Calculated properties

formula, space group, functional, remark, result, experiment
CdOH, C2/m, r2SCAN+rVV10 shifted to the HSE06 gap, -, n(0) 2.24; electronic part of the relative permittivity (ε_el) 5.03; index of refraction at 589 nm 2.47; optical birefringence (λ → ∞) 0.092; birefringence value (Δn) at λ = 589 nm 0.161; direct absorption onset at α = 1 μm⁻¹ 2.84 eV, -
PdRhMgSc, F-43m, r²SCAN, -, average partial charge on scandium by Bader partitioning 1.60 e; average partial charge on magnesium by Bader partitioning 1.57 e; average partial charge on rhodium by Bader partitioning -1.68 e; average partial charge on palladium by Bader partitioning -1.48 e, -
C15H11NO, P-1, r2SCAN+rVV10, -, energy above the convex hull 154 meV/atom; E_coh 5.40 eV per atom; crystallographic density D_x 1.44 g/cc, -
ReTeS, F-43m, r²SCAN, -, energy separation ΔE to the next valence band 0.00 eV, -
Ta5RhPt4, P4/mmm, r²SCAN, -, absorption cross section per unit volume of a small sphere in water from 400 to 700 nm 13 μm²/μm³; absorption cross section per unit volume of a small sphere in water from 700 to 1350 nm 4.9 μm²/μm³, -
FeTiSi, P-62m, r²SCAN, "metallic, and in good metals electrons carry most of the heat", Pugh ratio (K/G) 1.57; longitudinal acoustic velocity 7.29 km/s; transverse acoustic velocity 4.28 km/s; average speed of sound 4.74 km/s; Debye temperature θ_D 598 K; minimum lattice contribution to the thermal conductivity 1.6 W/m·K, -
Sr6As2PN, P2_1/c, r2SCAN+rVV10, -, energy separation ΔE to the next valence band 0.00 eV, -
YHf2In4, I4/mmm, r²SCAN, -, occupation n_5p per In atom 2.2; DOS-weighted average of E − E_F over occupied In 5p states -2.87 eV, -
AlGa5La6, Immm, r²SCAN, -, average QTAIM atomic volume of La 24.9 Å3; average QTAIM atomic volume of Ga 29.0 Å3; average QTAIM atomic volume of Al 29.7 Å3, -
IrSc2Si, Amm2, r²SCAN, -, maximum ρλ over the transport axes 37.9 ×10⁻¹⁶ Ω m², -
MnF3, Pm-3m, r2SCAN+U, -, ΔE_f -2.75 eV per atom, MnF3 (C2/c): formation enthalpy -1071.1 kJ/mol (298 K)
SrMg5Si2, Immm, r²SCAN, -, L* 80; CIE 1976 a* coordinate -2; yellowness (b*) 0.00; chroma (C*_ab) 2, -
MnTi10Sb5, I422, r²SCAN, -, shortest Mn–Sb distance 2.63 angstrom; Ti–Ti nearest-neighbor distance 2.63 angstrom; shortest Ti–Mn distance 2.76 angstrom; shortest Ti–Sb distance 2.76 angstrom, -
PtMnBiO6, P4_2nm, r²SCAN, -, Bi 6s partial density of states at the Fermi level per eV per Bi atom 0.13; Bi 6p partial density of states at the Fermi level per eV per Bi atom 0.012; Mn 3d partial density of states at the Fermi level per eV per Mn atom 0.41; Pt 5d partial density of states at the Fermi level per eV per Pt atom 0.18; O 2p partial density of states at the Fermi level per eV per O atom 0.081, -
VCl3·6H2O, P21/c, r2SCAN+U+rVV10, -, compression modulus 22 GPa, -
Al2Au5Cu2, P1, r²SCAN, -, "plasma frequency ω_p 5.34 eV; root mean square (RMS) electron velocity on the Fermi surface 8.07 ×10⁵ m/s; ρλ 14.8 ×10⁻¹⁶ Ω m²; ω_p,min 4.85 eV; maximum plasma frequency 5.80 eV; resistivity × MFP along the best axis 12.9 ×10⁻¹⁶ Ω m²", -
Ti2HfAs2, P4/mbm, r²SCAN, -, "plasma frequency ω_p 2.50 eV; root mean square (RMS) electron velocity on the Fermi surface 3.06 ×10⁵ m/s; ρλ 27.4 ×10⁻¹⁶ Ω m²; ω_p,min 2.38 eV; maximum plasma frequency 2.55 eV; resistivity × MFP along the best axis 26.5 ×10⁻¹⁶ Ω m²", -
Al2Au4Zr3, C2/m, r²SCAN, -, spin polarization ratio at the Fermi level 5 %, -
NaPbVF6, P-31c, r2SCAN+U, -, mean atomic volume 15.2 Å^3/atom, -
PtInGe, R-3m, r²SCAN, -, theoretical energy gap including spin-orbit interaction 0.00 eV, -
Bi2Pd8Se, C2/m, r²SCAN, -, maximum ρλ over the transport axes 30.3 ×10⁻¹⁶ Ω m², -
HfFe, Pm-3m, r²SCAN, "metallic, and in good metals electrons carry most of the heat", Pugh ratio (K/G) 1.85; longitudinal acoustic velocity 4.62 km/s; transverse acoustic velocity 2.59 km/s; average speed of sound 2.88 km/s; Debye temperature θ_D 345 K; minimum lattice contribution to the thermal conductivity 0.88 W/m·K, -
Rb2U3Se8, C2/m, r2SCAN+rVV10, -, average QTAIM atomic volume of Rb 29.2 Å3; average QTAIM atomic volume of U 20.3 Å3; average QTAIM atomic volume of Se 39.8 Å3, -
Cu3Mg4, I4/mmm, r²SCAN, -, ε_1 at 633 nm -20; ε″(633 nm) 17, -
Bi6ZnO20As4, P1, r2SCAN shifted to the HSE06 gap, -, direct absorption onset at α = 1 μm⁻¹ 4.76 eV; theoretical onset–gap separation (E_onset − E_gap) 0.09 eV; direct absorption onset at α = 10 μm⁻¹ 5.13 eV; direct-transition absorption coefficient α(589 nm) 0.00 per μm; ideal PCE at 0.5 μm absorber thickness (direct transitions only) 0.0 %, -
Ca3B2N4, Cmce, r2SCAN + SOC, -, spin-orbit-induced spin splitting in the valence band 0.00 meV; valence-band spin-splitting constant 0.00 eV Å; spin-orbit-induced spin splitting in the conduction band 0.00 meV; conduction-band spin-splitting coefficient α 0.00 eV Å, -
Ba2Rh3AgBi4, P-4m2, r2SCAN+rVV10, -, mean atomic volume 25.5 Å^3/atom, -
NiRh7, Fm-3m, r²SCAN, -, imaginary part of the interband dielectric function at 3 eV 14; imaginary part of the interband dielectric function at 5 eV 4.0, -
Ac2LiRbO4, Cmcm, r²SCAN, -, m_e* 0.47 m₀, -
CuPO4, Cc, HSE, -, theoretical direct gap E_g^dir 2.49 eV; theoretical energy gap including spin-orbit interaction 2.14 eV, -
Sn2Ga2Sr2Ba, Immm, r²SCAN, -, Ga–Ga nearest-neighbor distance 2.46 angstrom; shortest Ga–Sn distance 2.74 angstrom; shortest Sr–Ga distance 3.46 angstrom; shortest Ba–Ga distance 3.61 angstrom, -
CaCd2O3, P-3m1, r²SCAN, -, m_e* (∥ ab) 0.25 m₀; electron effective mass m_e* along the c direction 0.28 m₀, -